DFT results

Task: estimate the r2SCAN result for Bi2MgHfO6 in P21/c.
Answer: absolute value of eQV_zz/h at the magnesium nucleus 1.65 MHz, highest ν_NQR(Mg) 0.441 MHz, Vzz at the Hf nucleus 2.76 ×10²¹ V/m², hafnium electric field gradient (EFG) asymmetry parameter 0.76, absolute value of eQV_zz/h at the hafnium nucleus 225 MHz and highest ν_NQR(Hf) 45.2 MHz

Q: What does r2SCAN give for IrPdPt₂ in #123?
A: The Vzz at the Pd nucleus is 1.06 ×10²¹ V/m², the palladium electric field gradient (EFG) asymmetry parameter is 0.00, the absolute value of eQV_zz/h at the palladium nucleus is 16.9 MHz and the highest ν_NQR(Pd) is 5.08 MHz.